First-principles data

clean (111) surface of Al, reaction B2H6 → H* + B2H5* (dissociative adsorption), 1.10 nm² surface cell by transition-state theory on r²SCAN+rVV10 (remark: this method missed its lab check on barriers) -> log10 k_ads→TS (k in s⁻¹) at 300 °C 3.6, log10 k_ads→TS (k in s⁻¹) at 400 °C 4.8
gaseous B(OiPr)2, name: diisopropoxoboron by G0W0@ωB97X-D3(BJ)//ωB97X-D3(BJ) (remark: not checked against measurements) -> BE of occupied level 7 (levels counted from the highest, degeneracies grouped) 13.2 eV, BE of occupied level 8 (levels counted from the highest, degeneracies grouped) 13.3 eV, BE of occupied level 9 (levels counted from the highest, degeneracies grouped) 14.0 eV, BE of occupied level 10 (levels counted from the highest, degeneracies grouped) 14.0 eV, BE of occupied level 11 (levels counted from the highest, degeneracies grouped) 14.1 eV, BE of occupied level 12 (levels counted from the highest, degeneracies grouped) 14.3 eV
a-Ga-Zn-O (cation ratio Ga:Zn = 5:1), Ga atom (neighbours O at 1.92, 1.98, 2.00, 2.01 and 2.06 Å; H at 1.64 Å; nearest metal Ga at 2.74 Å; 1.64 Å from the defect) at interstitial H (charge -1; as H on metal; nearest metals Ga at 1.6 Å, Ga at 1.7 Å, Ga at 2.8 Å, Ga at 3.0 Å and Ga at 3.1 Å) by HSE06 on r²SCAN geometries (remark: such values missed their lab check; a learned potential made the glass; usually not the lowest form at this charge) -> C_Q (e²qQ/h) of ⁷¹Ga -16.2 MHz, quadrupolar asymmetry 0.48
aqueous conversion of [Bi(CH3N5)(OH)2(H2O)3]⁺ (distorted octahedral, singlet, ligand bound by 1 ring N, protonated at ring N) to [Bi(CH3N5)(OH)2(H2O)2]⁺ (square pyramidal, singlet, ligand bound by 1 ring N, protonated at ring N), balanced by liquid water; ligand, in any protonation state: 5-aminotetrazolate by PBE0-D3(BJ)/SMD//B3LYP-D4 with no outer waters (remark: not checked against measurements) -> ΔG°(25 °C) -13.2 kJ mol⁻¹
anatase titanium dioxide, Al_Ti-Hᵢ, charge +1, spin 1/2, about Cs symmetry, nucleus: O with 3 Ti at 1.92 to 1.99 Å, 2.73 Å from the atom with the most spin, mean of 2 alike by HSE06 hybrid DFT (remark: a lower, rearranged state exists) -> ¹⁷O HFC principal value Aii (lowest in magnitude) -1.98 MHz, intermediate-magnitude principal value of the ¹⁷O hyperfine tensor -2.13 MHz, oxygen-17 hyperfine interaction tensor eigenvalue farthest from zero -20.2 MHz, core contribution to the ¹⁷O Fermi contact term 5.01 MHz
clean AlN(11-20), reaction C3H8(g) → CH(CH3)2* + H* (dissociative adsorption; CH(CH3)2 goes to the Al atom and H to the N atom) at two bonded surface atoms (bare Al and bare N), 1.07 nm² cell by r²SCAN+rVV10 (remark: not checked against measurements) -> energy of adsorption of the unreacted species (exothermic taken as negative) -0.57 eV, reaction energy ΔE (separated reactants → product) -0.62 eV
gaseous Ti(SH)3, name: tris(sulfanyl)titanium by G0W0@ωB97X-D3(BJ)//ωB97X-D3(BJ) (remark: not checked against measurements) -> BE of occupied level 1 (levels counted from the highest, degeneracies grouped) 8.7 eV, BE of occupied level 2 (levels counted from the highest, degeneracies grouped) 10.2 eV, BE of occupied level 3 (levels counted from the highest, degeneracies grouped) 10.9 eV, BE of occupied level 4 (levels counted from the highest, degeneracies grouped) 11.7 eV, BE of occupied level 5 (levels counted from the highest, degeneracies grouped) 11.7 eV, BE of occupied level 6 (levels counted from the highest, degeneracies grouped) 14.1 eV
wurtzite GaN (space group P63mc), Os on Ga's site, charge +2, spin 1/2, about Cs symmetry, nucleus: Ga with 4 N at 1.92 to 2.01 Å, 3.19 Å from the atom with the most spin by PBEsol on HSE06 geometries (remark: the isotropic part lacks core polarization) -> isotropic hf interaction constant a of ⁶⁹Ga -8.62 MHz, axial hyperfine coupling constant b of ⁶⁹Ga (with A∥ = a + 2b) -0.35 MHz
Co(0001)/w-Al₀.₆₇Sc₀.₃₃N(0001)/Co(0001) junction in short circuit, hcp cobalt contacts strained to fit a film 8 cation layers thick, ordered alloy with the less common cation in zigzag chains, sharp interfaces, single polarization domain by RPBE on r²SCAN+rVV10 geometries (remark: the same calculation in HSE06 missed its lab check; an electrode reconstructed) -> electron SBH at the interface on the tail side of the polarization vector 1.27 eV, electron Schottky barrier height with polarization pointing toward the interface 1.36 eV, Φp (P pointing away from the interface) 1.69 eV, p-type Schottky barrier with polarisation pointing towards the interface 1.61 eV
SiO₂ on strained Si₀.₇₅Ge₀.₂₅(001) lattice-matched in plane to Si, Si atom (bonded to 2 Si at 2.31 to 2.34 Å and 1 Ge at 2.44 Å; 0.0 Å from the defect's centre; 0.7 Å into the Si0.75Ge0.25 from the interface) at a Si dangling bond (backed by two Si and one Ge, a centre of the Pb family) (charge -1; 0.7 Å into the Si0.75Ge0.25 from the interface) in a stack by PBEsol ΔSCF on HSE06 geometries (remark: atoms' shifts narrowly missed their lab check; one small model of the interface; the alloy is an ordered stand-in; the frozen core made Si's shifts 12% too large in test molecules) -> ΔEB(Si 2p) relative to the same atom in the defect-free system -1.24 eV, initial-state Si 2p binding energy shift relative to the same atom in the defect-free structure -1.02 eV, final-state component of the Si 2p CLS vs. the same atom in the defect-free cell -0.22 eV
single Co adatom on 0.25 ML Cl/Co(0001) by r²SCAN+rVV10 (remark: this method missed its lab check on metal adatoms; the adatom is metastable, as it's lower once it enters or rearranges the surface; the added element's arrangement is assumed) -> E_ads (vs. isolated atom, negative = bound) -3.830 eV
one lead atom on an unsupported 1H-WS₂ monolayer with two neighbouring sulfur vacancies on the upper side, deposited from above, final relaxed position by r²SCAN+rVV10 (remark: this method missed its lab check) -> z − z_mid, with z_mid the mid-plane of the sheet 2.45 Å
gas-phase protolysis Ni(CH2CHCH2)Cp + PH3 → Ni(PH2)Cp + CH3CHCH2 by PBE0-D3(BJ)//ωB97X-D3(BJ) (remark: the same calculation in ωB97M-V missed its lab check on activation energies) -> ΔH‡(298 K) relative to separated reactants on the singlet surface 48.5 kJ mol⁻¹
gas-phase protonolysis TS for Pt(CH₃)I(CO)₂ + HI → PtI₂(CO)₂ + CH₄, along the singlet reaction coordinate by ωB97X-D3(BJ) -> d(Pt–C) of the breaking bond 2.24 Å, MBO of the breaking Pt–C bond 0.57, d(H–I) of the breaking bond 2.04 Å, MBO of the breaking H–I bond 0.48, d(Pt–I) of the forming bond 2.95 Å, Mayer bond order of the incipient Pt···I bond 0.29
dissociation of SiCl₄* into SiCl₃* and Cl* on the Si-terminated C54 TiSi₂(111) surface precovered with 5.9 I atoms/nm², surface cell area 1.36 nm² by rev-vdW-DF2 (remark: this method missed its lab check on clean surfaces' barriers; the layer has a lower arrangement that the search missed; the barrier may be too high, as the path starts above the reactants' lowest state; the layer rearranges into a higher form than its reference, and a lower one may exist; DFT didn't follow the whole path) -> forward activation barrier from the adsorbed reactant 1.84 eV, transition-state energy relative to the gas-phase reactant 1.44 eV, transition-state energy relative to that on the clean surface, both referenced to the gas phase 1.22 eV
a-Ga-Zn-O (cation ratio Ga:Zn = 2:1), Ga atom (neighbours O at 1.90, 1.95, 1.95 and 2.01 Å; H at 1.59 Å; nearest metal Ga at 2.92 Å; 1.59 Å from the defect) at interstitial H (charge -1; as H on metal; nearest metals Ga at 1.6 Å, Zn at 2.5 Å, Zn at 3.0 Å, Zn at 3.1 Å and Zn at 3.2 Å) by r2SCAN meta-GGA (remark: such values missed their lab check; a learned potential made the glass; usually not the lowest form at this charge) -> C_Q (e²qQ/h) of ⁷¹Ga 16.6 MHz, quadrupolar asymmetry 0.51
zinc-blende GeSi (space group F-43m), Ce on Si's site by r2SCAN meta-GGA -> Q_Bader(Ce), q = 0 1.41 e
SiH3Cl adsorbed on Co/Si-terminated CoSi(100) precovered with 3.4 CH2CHCH2 per nm², 1.17 nm² cell by optB88-vdW//rev-vdW-DF2 (remark: the same calculation in rev-vdW-DF2 missed its lab check on clean surfaces; the layer rearranges into a higher form than its reference, and a lower one may exist; it may split as it lands) -> chemisorption or physisorption energy (negative if bound) -0.88 eV, ΔE_ads relative to the clean surface (positive = weaker adsorption) 0.61 eV
cubic nickel disilicide (NiSi₂) (space group Fm3̄m), Ga_Si defect by RPBE on r²SCAN geometries (remark: not checked against measurements) -> solution energy of Ga relative to bulk Ga and bulk Si -0.18 eV
single Al adatom on monolayer h-BN under 1.5% of biaxial tension by r²SCAN+rVV10 (remark: this method missed its lab check on metal adatoms) -> E_ads (vs. isolated atom, negative = bound) -0.315 eV
a-Ga-Zn-O (cation ratio Ga:Zn = 1:5), Ga atom (bonded to 5 O; to 4 O without the defect; 3.83 Å from the defect) at an O vacancy with one H 2.5 Å away (charge -1; as H on metal; the missing O was bonded to 1 Ga and 3 Zn; the metals nearest to the vacant site are Ga at 1.6 Å, Zn at 1.6 Å, Zn at 1.7 Å, Zn at 2.5 Å and Ga at 3.2 Å) by r2SCAN meta-GGA (remark: such values missed their lab check; a learned potential made the glass; metals trap two of the electrons, and in HSE06 such forms are almost never as stable as charge +1; the sign means little, as η is near 1) -> C_Q (e²qQ/h) of ⁷¹Ga -6.5 MHz, quadrupolar asymmetry 0.97
cubic titanium nitride (TiN) (space group Fm3̄m), isolated 1.06 nm thick (100) slab, slab of 5 atomic layers, ordered N adlayer (5.6 atoms/nm²) on the top surface by PBEsol on rescaled r²SCAN geometries (remark: not checked against measurements) -> nitrogen adsorption energy ΔE_ads per adatom (referenced to ½ N₂, negative if favorable, without zero-point correction) 1.11 eV
Rh(C₂H₄) adsorbed on (110)-oriented, Al/Rh-terminated RhAl after predeposition of 11.9 Al atoms per nm², surface cell area 1.01 nm² by rev-vdW-DF2 -> Bader net charge Q_ads -1.49 e, ΔΦ (after minus before adsorption) -0.49 eV, highest unscaled harmonic adsorbate frequency ω_max 3115 cm-1
aqueous [Pt(NH₃)₃(OH)]⁺ ion, SP-4 geometry, singlet spin state by B3LYP-D4/C-PCM with no outer waters -> O–H bond length of the H with the most positive partial charge 0.968 Å, zero-point energy (ZPE) 344.5 kJ mol⁻¹, ligancy of Pt 4